We ran r²SCAN+rVV10 on a-(Ti0.65Hf0.35)O2 (remark: a learned potential made the glass) and found that its Cahill-Pohl minimum thermal conductivity at room temperature is 1.1 W m-1 K-1, its high-temperature amorphous limit of thermal conductivity (Cahill–Pohl) is 1.2 W m-1 K-1, its vL is 5.53 km/s and its transverse sound velocity is 2.85 km/s.

We ran r²SCAN+rVV10 on amorphous Zn66Ga34 oxide (remark: a learned potential made the glass; this method failed its lab check; its conductivities tend to be low) and found that its AF thermal conductivity at 600 K is 0.847 W m-1 K-1.

When amorphous Ni7Si3 alloy is calculated with DFT-r2SCAN (remark: a learned potential made the glass; this method failed its lab check), the total thermal conductivity λ at T = 600 K is 13.1 W m-1 K-1.

When a-Si15Al14.3Zr6.4O64.3 is calculated with r²SCAN+rVV10 (remark: a learned potential made the glass), the mean Born effective charge of aluminum is 2.79 e, the mean Born effective charge of oxygen is -1.83 e, the mean Born effective charge of silicon is 3.28 e and the mean Born effective charge of zirconium is 4.49 e.

When a-SiC3N0.762 (density 2.196 g/cm³) is calculated with r²SCAN+rVV10 (remark: a learned potential made the glass; this method failed its lab check; its conductivities tend to be low), the AF thermal conductivity at 100 K is 0.402 W m-1 K-1, the AF thermal conductivity at 150 K is 0.660 W m-1 K-1, the AF thermal conductivity at 200 K is 0.872 W m-1 K-1, the AF thermal conductivity at 250 K is 1.04 W m-1 K-1, the AF thermal conductivity at 400 K is 1.34 W m-1 K-1 and the AF thermal conductivity at 500 K is 1.45 W m-1 K-1.

We ran r²SCAN+rVV10 on amorphous Sn61Ga18In12Zn9 oxide (remark: a learned potential made the glass) and found that its Cahill-Pohl minimum thermal conductivity at room temperature is 0.98 W m-1 K-1, its high-temperature amorphous limit of thermal conductivity (Cahill–Pohl) is 1.1 W m-1 K-1, its vL is 5.28 km/s and its transverse sound velocity is 2.74 km/s.

We ran r²SCAN+rVV10 on amorphous As15Se85 (remark: a learned potential made the glass) and found that its density d is 4.25 g/cc.

We ran r²SCAN+rVV10 on a-Zn12.4Sn12In11.6Ga4O59.9 (remark: a learned potential made the glass; this method failed its lab check; its conductivities tend to be low) and found that its AF thermal conductivity at 600 K is 0.927 W m-1 K-1.

When amorphous In79Mg21 oxide is calculated with r²SCAN+rVV10 (remark: a learned potential made the glass), the mean Born effective charge of indium is 3.22 e, the mean Born effective charge of magnesium is 2.04 e and the mean Born effective charge of oxygen is -2.13 e.

When a-Si18.9Al9.8Zr6.3O65 is calculated with r²SCAN with HSE06's shift (remark: a learned potential made the glass), the calculated optical band gap Eg from the Tauc plot is 5.742 eV and the refractive index at 633 nm is 1.627.

When amorphous germanium-arsenic-tellurium-selenium (50 at.% Ge, 17 at.% As, 9 at.% Te and 24 at.% Se) is calculated with r²SCAN+rVV10 (remark: a learned potential made the glass; this method failed its lab check; its conductivities tend to be low), the κAF(300 K) is 0.204 W m-1 K-1 and the 300 K thermal diffusivity is 0.137 mm²/s.

We ran DFT-HSE06 on a substitutional Mn impurity at the Zr site (Mn_{Zr}) in a-Zr2Al2O7 (mean of the individual site values) (remark: this method missed its lab check; a learned potential made the glass) and found that its vertical charge transition level above the VBM, charge -2 to -1 is 1.29 eV and its energy separation from the vertical -2 → -1 level up to the conduction band edge is 3.98 eV.